Calculated properties

the palladium silicide PdSi (space group Pmmn) was studied in LDA+SOC, where its D(E) averaged from about 0.2 eV below to about 0.2 eV above E_F equals 0.246 states/eV per atom and its average band velocity magnitude at E_F equals 7.188 10⁵ m/s.

Within r2SCAN meta-GGA, the lithium iron chloride Li2FeCl4 (space group Cmmm) is found to have a maximum spin magnetic moment on a single atom of 3.525 μB.

The (110) surface of PbCl2 (space group Fm-3m) (12.2 Å film) was studied in HSE06 hybrid DFT, where its calculated minimum direct band gap equals 4.374 eV. Measurements on bulk PbCl2 (orthorhombic, Pnma) find a band gap of 4.86 eV (5 K, from n=1 and n=2 excitons, assumed hydrogenic, exciton series).

Co2AgCu4 (space group C2/m) was studied in DFT (PBE), where its minimum interatomic distance equals 2.309 angstrom.